crystal & symmetry & functional & result \\
\hline
Sr2Ir3PtGa4 & P-4m2 & r2SCAN & platinum electric field gradient (V_zz) 27.3 ×10²¹ V/m²; η_Q(Pt) 0.00 \\
Nb₅Ir & Cmmm & r2SCAN & iridium electric field gradient (V_zz) 8.49 ×10²¹ V/m²; η_Q(Ir) 0.73; modulus of the iridium nuclear quadrupole coupling e²Qq/h 168 MHz; highest zero-field quadrupole resonance frequency of the Ir nuclei 91.0 MHz \\
SrHf₂Pt₂ & I4/mmm & r2SCAN & hafnium electric field gradient (V_zz) 23.4 ×10²¹ V/m² \\
IrTe₆Cl₃ & R3̄c & r²SCAN+rVV10 & iridium electric field gradient (V_zz) -3.63 ×10²¹ V/m²; η_Q(Ir) 0.00; modulus of the iridium nuclear quadrupole coupling e²Qq/h 71.7 MHz; highest zero-field quadrupole resonance frequency of the Ir nuclei 35.9 MHz \\
VAuZn & Cmcm & r2SCAN & gold electric field gradient (V_zz) -16.0 ×10²¹ V/m²; η_Q(Au) 0.60 \\
LaPt₂Au₃ & Imm2 & r2SCAN & platinum electric field gradient (V_zz) -26.0 ×10²¹ V/m²; η_Q(Pt) 0.04 \\
SrTi₂Ir₂ & I4/mmm & r2SCAN & iridium electric field gradient (V_zz) -34.5 ×10²¹ V/m²; η_Q(Ir) 0.00; modulus of the iridium nuclear quadrupole coupling e²Qq/h 681 MHz; highest zero-field quadrupole resonance frequency of the Ir nuclei 341 MHz \\
YSc₂Cu & Cmcm & r2SCAN & yttrium electric field gradient (V_zz) -5.81 ×10²¹ V/m²; η_Q(Y) 0.16; scandium electric field gradient (V_zz) 1.68 ×10²¹ V/m²; η_Q(Sc) 0.05; modulus of the scandium nuclear quadrupole coupling e²Qq/h 8.95 MHz; highest zero-field quadrupole resonance frequency of the Sc nuclei 1.92 MHz \\
PtAgAu & C2/m & r2SCAN & platinum electric field gradient (V_zz) 2.67 ×10²¹ V/m²; η_Q(Pt) 0.89; gold electric field gradient (V_zz) 2.52 ×10²¹ V/m²; η_Q(Au) 0.44 \\
Ba₈Pd₃Cu & R3̄m & r²SCAN+rVV10 & palladium electric field gradient (V_zz) -1.93 ×10²¹ V/m²; η_Q(Pd) 0.62; modulus of the palladium nuclear quadrupole coupling e²Qq/h 30.8 MHz; highest zero-field quadrupole resonance frequency of the Pd nuclei 8.69 MHz; copper electric field gradient (V_zz) -1.09 ×10²¹ V/m²; η_Q(Cu) 0.00 \\
Sc₃Ir₂Sn₃ & P6̄2m & r2SCAN & iridium electric field gradient (V_zz) 16.9 ×10²¹ V/m²; η_Q(Ir) 0.00 \\
V₂MoPt & P4/mmm & r2SCAN & platinum electric field gradient (V_zz) -16.2 ×10²¹ V/m²; η_Q(Pt) 0.00 \\
V₁₂PtAl₃ & Pmmm & r2SCAN & platinum electric field gradient (V_zz) -0.98 ×10²¹ V/m²; η_Q(Pt) 0.51 \\
LaAuAl₂ & Cmcm & r2SCAN & gold electric field gradient (V_zz) 6.98 ×10²¹ V/m²; η_Q(Au) 0.94 \\
Zr₃Ir₄Ge₂Si₂ & Immm & r2SCAN & iridium electric field gradient (V_zz) -12.9 ×10²¹ V/m²; η_Q(Ir) 0.18; modulus of the iridium nuclear quadrupole coupling e²Qq/h 255 MHz; highest zero-field quadrupole resonance frequency of the Ir nuclei 128 MHz \\
Mg₆PtZn₅ & P2/m & r2SCAN & platinum electric field gradient (V_zz) -4.79 ×10²¹ V/m²; η_Q(Pt) 0.02 \\
TaRuAu & I4mm & r2SCAN & gold electric field gradient (V_zz) -20.9 ×10²¹ V/m²; η_Q(Au) 0.00; modulus of the gold nuclear quadrupole coupling e²Qq/h 277 MHz; highest zero-field quadrupole resonance frequency of the Au nuclei 138 MHz \\
ZrVIr & Imma & r2SCAN & iridium electric field gradient (V_zz) -10.6 ×10²¹ V/m²; η_Q(Ir) 0.66; modulus of the iridium nuclear quadrupole coupling e²Qq/h 209 MHz; highest zero-field quadrupole resonance frequency of the Ir nuclei 112 MHz \\
Rb₂HgCl₄ & P2₁/m & r²SCAN+rVV10 & mercury electric field gradient (V_zz) 8.64 ×10²¹ V/m²; η_Q(Hg) 0.50; modulus of the mercury nuclear quadrupole coupling e²Qq/h 80.8 MHz; highest zero-field quadrupole resonance frequency of the Hg nuclei 42.1 MHz \\
La₃NiPt₂Zn₃ & P6̄2m & r2SCAN & lanthanum electric field gradient (V_zz) -4.66 ×10²¹ V/m²; platinum electric field gradient (V_zz) 25.9 ×10²¹ V/m²; η_Q(Pt) 0.00 \\
Co3Pd3Pt2 & Cmmm & r2SCAN & platinum electric field gradient (V_zz) -4.51 ×10²¹ V/m²; η_Q(Pt) 0.79 \\
Ba2CaCu2HgO6 & P4/mmm & r²SCAN+U & mercury electric field gradient (V_zz) -79.1 ×10²¹ V/m²; η_Q(Hg) 0.00; modulus of the mercury nuclear quadrupole coupling e²Qq/h 740 MHz; highest zero-field quadrupole resonance frequency of the Hg nuclei 370 MHz \\
Sr₆Rh₂Pt & P3̄1m & r2SCAN & platinum electric field gradient (V_zz) -0.33 ×10²¹ V/m²; η_Q(Pt) 0.00 \\
BaZnIrO₅ & C2/c & r2SCAN & iridium electric field gradient (V_zz) 11.9 ×10²¹ V/m²; η_Q(Ir) 0.90; modulus of the iridium nuclear quadrupole coupling e²Qq/h 234 MHz; highest zero-field quadrupole resonance frequency of the Ir nuclei 132 MHz \\